DFT results

crystal & system & functional & remark & XPS chemical shift of Co 2p3/2 from the substrate component [eV] \\
\hline
bare CoSi2(111), ending in a Si-Co-Si trilayer & surface Co atom (bonded to 7 Si, and to Cl of the adsorbate; 0.5 Å below the adsorbate-free surface's top heavy atom; one of 2 alike) beside intact adsorbed SnCl4, coverage 0.91 per nm² & RPBE ΔSCF on r²SCAN+rVV10 geometries & its lab check passed, but had no case like this; partly dissociated, with a bond stretched by over 18%; at best metastable, as a reacted form is lower & -0.31 \\
adsorbate-free Co(0001) & surface Co atom (bonded to H and 9 Co, and to Al of the adsorbate; level with the adsorbate-free surface's top heavy atom) beside the adsorbed product of the step AlHMe2 → AlMe2* + H*, coverage 1.19 per nm² & RPBE ΔSCF on r²SCAN+rVV10 geometries & its lab check passed, but had no case like this; the product may have lower forms; about the mean of a spin-split line & -0.09 \\